Calculated properties

Within HSE06, La3Ag2NiSn3 (space group P-62m) is found to have a mean density of states in a window of roughly ±0.4 eV centred on EF of 0.500 states/eV per atom.